When the NiSi<sub>2</sub>/Si(100) contact, with interfacial Te is calculated with r2SCAN with HSE06 band edges (remark: this method failed its lab check), the E<sub>c</sub> − E<sub>F</sub> at the interface is -0.07 eV and the E<sub>F</sub> − E<sub>v</sub> at the interface is 1.19 eV.
When 1L GeSe in contact with In(001) is calculated with r2SCAN+rVV10 with HSE06 band edges (remark: this method failed a lab check: a barrier's change between two contacts, against spectra), the E<sub>c</sub> − E<sub>F</sub> at the interface is 0.741 eV and the E<sub>F</sub> − E<sub>v</sub> at the interface is 1.13 eV.
We ran r2SCAN with HSE06 band edges on the Au/4H-SiC(0001) contact (remark: this method failed its lab check) and found that its E<sub>c</sub> − E<sub>F</sub> at the interface is 1.72 eV and its E<sub>F</sub> − E<sub>v</sub> at the interface is 1.41 eV. In experiments on Au on SiC (4H), the Schottky barrier for electrons is 1.8 eV ((0001) face, n-type, as-deposited contact, C-V) and the Schottky barrier for holes is 1.57 eV ((0001) face, p-type, I-V).
We ran r2SCAN+rVV10 with HSE06 band edges on Fm-3m HfN(100)/F-43m Li<sub>2</sub>AgSb(110) (remark: this method failed a lab check: a barrier's change between two metals on one substrate) and found that its E<sub>c</sub> − E<sub>F</sub> at the interface is 0.99 eV and its E<sub>F</sub> − E<sub>v</sub> at the interface is -0.32 eV.
We ran r2SCAN+rVV10 with HSE06 band edges on P6<sub>3</sub>/m Nb<sub>3</sub>Se<sub>4</sub>(10-10)/F-43m GaAs(110) (remark: this method failed a lab check: a barrier's change between two metals on one substrate) and found that its E<sub>c</sub> − E<sub>F</sub> at the interface is 1.03 eV and its E<sub>F</sub> − E<sub>v</sub> at the interface is 0.28 eV.
When P-3m1 PtTe2(0001) on P42/mnm MgF2(101) is calculated with r2SCAN+rVV10 with HSE06 band edges (remark: this method failed a lab check: a barrier's change between two metals on one substrate), the E<sub>c</sub> − E<sub>F</sub> at the interface is 3.79 eV and the E<sub>F</sub> − E<sub>v</sub> at the interface is 5.84 eV.
We ran r2SCAN+rVV10 with HSE06 band edges on Pmn21 WTe2(001) on Cmce P(010) (remark: this method failed a lab check: a barrier's change between two metals on one substrate) and found that its E<sub>c</sub> − E<sub>F</sub> at the interface is 0.33 eV and its E<sub>F</sub> − E<sub>v</sub> at the interface is 0.06 eV.
When monolayer PdSe2 on Nb(110) is calculated with r2SCAN+rVV10 with HSE06 band edges (remark: the sheet didn't stay whole; this method failed a lab check: a barrier's change between two contacts, against spectra), the E<sub>c</sub> − E<sub>F</sub> at the interface is 1.013 eV and the E<sub>F</sub> − E<sub>v</sub> at the interface is 1.232 eV.
When the ScIn<sub>3</sub>/InP(100) contact is calculated with r2SCAN with HSE06 band edges (remark: this method failed its lab check), the E<sub>c</sub> − E<sub>F</sub> at the interface is -0.01 eV and the E<sub>F</sub> − E<sub>v</sub> at the interface is 1.35 eV.
We ran r2SCAN with HSE06 band edges on the V<sub>3</sub>Pt/BAs(110) contact (remark: this method failed its lab check) and found that its E<sub>c</sub> − E<sub>F</sub> at the interface is 1.38 eV and its E<sub>F</sub> − E<sub>v</sub> at the interface is 0.38 eV.
We ran r2SCAN with hybrid band edges on a-Si<sub>0.7</sub>Ca<sub>0.3</sub>O<sub>1.7</sub> on 4H-SiC (remark: a learned potential made the glass; this method failed a lab check: barrier for electrons) and found that its conduction-band offset ΔE<sub>c</sub> (insulator relative to the semiconductor) is 2.577 eV.
When the HfN/4H-SiC(000-1) contact is calculated with r2SCAN with HSE06 band edges (remark: this method failed its lab check), the E<sub>c</sub> − E<sub>F</sub> at the interface is 1.00 eV and the E<sub>F</sub> − E<sub>v</sub> at the interface is 2.14 eV.